According to GGA-PBEsol, KMnOSe (space group #129) (remark: not the ground state) has a N(E) within ~0.2 eV of EF of 0.612 states/eV per atom, a DOS spin polarization near EF of 97.45 % and a largest atomic spin magnetic moment of 3.796 μB.
At the r2SCAN+rVV10 level, SrMg2InGe (space group #107) shows a N(E) within ~0.2 eV of EF of 0.243 states/eV per atom.
According to HSE, InAg2Sb (space group #11) has a N(E) within ~0.2 eV of EF of 0.287 states/eV per atom.
According to BLYP, RuNi3Pt2 (space group #156) (on the lattice of RuNi3Cu2) has a N(E) within ~0.2 eV of EF of 1.349 states/eV per atom, a DOS spin polarization near EF of -38.91 % and a largest atomic spin magnetic moment of 0.613 μB.